{"compound": "Ir₅AuZn₆", "space_group": "No. 71", "method": "HSE06 hybrid DFT", "density of electronic states g(E) within roughly 0.4 eV on either side of the Fermi level [states/eV per atom]": 0.279}
{"compound": "MgCrFe₂B₄", "space_group": "No. 47", "system": "nitrogen on the boron site (NB) (3-fold site), site fraction 1/16", "method": "DFT (PBEsol)", "density of electronic states g(E) within roughly 0.4 eV on either side of the Fermi level [states/eV per atom]": 0.567, "spin polarisation of the electronic states near the Fermi level [%]": -7.07, "cell spin magnetic moment [μ_B]": 8.823, "largest atomic spin magnetic moment [μ_B]": 1.289}
{"compound": "YCo2AlC", "space_group": "Cmcm", "system": "Cu substituting for Co, 1 in 12", "method": "DFT (PBEsol)", "density of electronic states g(E) within roughly 0.4 eV on either side of the Fermi level [states/eV per atom]": 0.570}
{"compound": "WTiMo₂Se₈", "space_group": "No. 8", "system": "nitrogen on the selenium site (NSe) (site 4 of 8), site fraction 1/16", "method": "r2SCAN+D3(BJ)", "remark": "doubtful: the cells may differ in a second way, such as a distortion that only some of them made, so their differences needn't come from the stated change", "density of electronic states g(E) within roughly 0.4 eV on either side of the Fermi level [states/eV per atom]": 0.267}
{"compound": "CaScNi₂Al₄", "space_group": "No. 38", "system": "sodium on the calcium site (NaCa), site fraction 1/4", "method": "HSE12", "density of electronic states g(E) within roughly 0.4 eV on either side of the Fermi level [states/eV per atom]": 0.328}
{"compound": "Au₆Ag₁₅Zn₁₀Ni₂", "space_group": "No. 1", "system": "widely separated impurity pair", "method": "vdW-DF2", "density of electronic states g(E) within roughly 0.4 eV on either side of the Fermi level [states/eV per atom]": 0.340}
{"compound": "TiAgCu₄", "space_group": "No. 216", "system": "gold on the copper site (AuCu), site fraction 1/16", "method": "r2SCAN+SOC", "density of electronic states g(E) within roughly 0.4 eV on either side of the Fermi level [states/eV per atom]": 0.594}
{"compound": "Mg₂Ni₃In", "space_group": "No. 194", "system": "neutral magnesium on the indium site (MgIn), simulation box of 36 atoms", "method": "DFT-LDA", "density of electronic states g(E) within roughly 0.4 eV on either side of the Fermi level [states/eV per atom]": 0.693}
{"compound": "MgHf₄N₅", "space_group": "No. 87", "method": "HSE06 hybrid DFT", "density of electronic states g(E) within roughly 0.4 eV on either side of the Fermi level [states/eV per atom]": 0.171}
{"compound": "niobium ditelluride (NbTe₂)", "space_group": "No. 8", "method": "DFT-LDA", "density of electronic states g(E) within roughly 0.4 eV on either side of the Fermi level [states/eV per atom]": 0.770}
{"compound": "LaFe₂PN", "space_group": "No. 63", "method": "DFT-LDA", "density of electronic states g(E) within roughly 0.4 eV on either side of the Fermi level [states/eV per atom]": 0.805}
{"compound": "CsCl-type rhodium aluminide", "system": "cobalt on the rhodium site (CoRh), site fraction 1/16", "method": "BEEF-vdW", "density of electronic states g(E) within roughly 0.4 eV on either side of the Fermi level [states/eV per atom]": 0.378}
{"compound": "Zr₅TaSb₂", "space_group": "No. 15", "system": "phosphorus on the antimony site (PSb), site fraction 1/8", "method": "DFT (PBEsol)", "density of electronic states g(E) within roughly 0.4 eV on either side of the Fermi level [states/eV per atom]": 0.830}
{"compound": "Hf₃ZrIn₃", "space_group": "No. 176", "system": "neutral native zirconium interstitial (Zrᵢ), simulation box of 28 atoms", "method": "HSE12", "density of electronic states g(E) within roughly 0.4 eV on either side of the Fermi level [states/eV per atom]": 0.443}
{"compound": "fluorite-type platinum dialuminide", "system": "mercury on the aluminum site (HgAl), site fraction 1/16", "method": "DFT (PBEsol)", "density of electronic states g(E) within roughly 0.4 eV on either side of the Fermi level [states/eV per atom]": 0.385}
{"compound": "Ta₄CoNiAl₆", "space_group": "No. 10", "method": "r2SCAN meta-GGA", "density of electronic states g(E) within roughly 0.4 eV on either side of the Fermi level [states/eV per atom]": 0.650, "alloy formation enthalpy from the R3̄m parent compounds Ta₂NiAl₃ and Ta₂CoAl₃ [meV/atom]": 1.470}